DFT-r2SCAN gives AgSbH$_6$ in P4/mmm (67% unlike-species pairs, P4/mmm ordering) a cell volume per atom of 13 A^3/atom.
rev-vdW-DF2 gives HfSeHBr in R3m a formation energy of -1.2 eV per atom.
rev-vdW-DF2 predicts that ScIn$_2$Se$_4$ (scandium indium selenide) in R$\bar{3}$m has a cell volume per atom of 28 A^3/atom.
MACE-MPA-0 (machine-learned potential) gives Si7GeSn6 in Imm2 (at 2 GPa) a cell volume per atom of 26 A^3/atom.
DFT-r2SCAN predicts that ScGaWO$_6$ (scandium gallium tungsten oxide) in P$\bar{3}$1c has an elastic stiffness c33 of 223.5 GPa, an elastic stiffness c44 of 90.86 GPa, a ν (Hill average) of 0.298, a longitudinal sound speed in the polycrystalline material of 6.770 km s⁻¹, a polycrystalline transverse sound velocity of 3.630 km s⁻¹ and a Debye temperature (elastic) of 539.3 K.
DFT-PBEsol predicts that Ba2PbScTi2O9 in P-3m1 has a cell volume per atom of 13 A^3/atom.
DFT-PBEsol predicts that LaCN$_2$Cl in P2$_1$/m (-2.4% isotropic strain within the (001) plane) (remark: doubtful) has a direction-averaged hole mass m$_h$ (harmonic mean) of 0.881 m0.
DFT-PBEsol gives Ba$_2$Bi$_2$O$_5$ (barium bismuth oxide) in Ima2 an electron effective mass of 0.65 m0.
AM05 gives Ag4Pb in R-3m (remark: doubtful: it includes the strain energy of another functional's geometry) a formation energy of 0.1 eV per atom.
DFT-PBEsol predicts that GeSc$_2$S$_2$Te$_2$ in Pmm2 has an electronic density of states near the Fermi level (within about 0.4 eV) of 0.129 states/eV per atom.
PET-OMat-S (machine-learned potential) predicts that intermetallic Co$_4$NiCu$_5$ in Cm (-1.2% isotropic strain within the (100) plane) has a cell volume per atom of 11 A^3/atom.
r2SCAN50 gives ScSeCl in Pmmn a calculated E$_g$ of 4.9 eV.
DD-r2SCANH predicts that Ca$_2$PbI$_6$ (calcium lead iodide) in P$\bar{3}$1m has a calculated lowest direct band-gap energy E$_{dir}$ of 4.928 eV.
DFT-r2SCAN gives In5Sn3 in P4/mmm a formation energy of 0.1 eV per atom.
HSE03 gives Co7NiGe4 in C2/m a net magnetic moment μ of 0.9 μB/atom.
PET-MAD-S 1.6+D3(BJ) (machine-learned potential) predicts that dipotassium peroxide in Cmce (under uniaxial strain of -0.75% in the [100] direction) has an E$_{strained}$ − E$_{unstrained}$ of 0.181 meV/atom and a stress along the uniaxial loading direction (positive for tension) of -0.421 GPa.
EAM (force field) predicts that intermetallic Fe$_2$Co$_4$Pd in R3m has a bulk elastic modulus of 154 GPa.
MACE-MPA-0 (machine-learned potential) predicts that Ti$_4$C$_2$PSe in P$\bar{6}$m2 has a Hill shear modulus of 117.0 GPa, a VRH Young's modulus of 286.9 GPa, an elastic stiffness c11 of 313.8 GPa, an elastic stiffness c12 of 88.45 GPa, an elastic stiffness c13 of 116.9 GPa and an elastic stiffness c33 of 300.5 GPa.
DFT-HSE06 gives Ca$_2$ZnWO$_6$ (calcium zinc tungsten oxide) in I4/m (keeping the Sr$_2$ZnWO$_6$ lattice) an absorption edge at α = 10 μm⁻¹ of 4.782 eV, an optical reflectivity at a wavelength of 589 nm of 13.19 %, a RI at 589 nm of 2.140, an extinction coefficient at 589 nm of 0.000, a RI at 193 nm of 1.890 and an extinction coefficient at 193 nm of 1.274.
DFT-PBEsol predicts that intermetallic Nb$_3$FeCu in Fmmm has an electronic density of states near the Fermi level (within about 0.2 eV) of 1.202 states/eV per atom.
DSH gives UBi$_2$O$_6$ (uranium bismuth oxide) in P$\bar{3}$m1 (+1.5% isotropic strain within the (0001) plane) a calculated E$_g$ of 3.4 eV.
mBJ predicts that Li2SOH2 in P1 (P1 order with 58% unlike pairs) has a calculated E$_g$ of 5.4 eV.
DFT-r2SCAN gives MgPb$_3$S$_3$Se in R3m an electron effective mass of 0.28 m0.
DFT-PBEsol predicts that YFe$_2$C$_2$ (yttrium iron carbide) in I4/mmm (keeping the LaFe$_2$C$_2$ lattice) has a calculated E$_g$ of 0.0 eV.